Computed values

According to HISS, a Si dangling bond (backed by two O and one Si) near the interface of SiO2 on Si(110) (1.4 Å into the amorphous SiO2 from interface 1, total charge 0, reaction: Si• + NH3 → Si-NH2 + H) (remark: one path at one site in one model; the released atom ends up bonded, not free; an end point may not be fully relaxed; the path dips below its end; not checked against measurements) has a ΔE_rxn of -0.44 eV.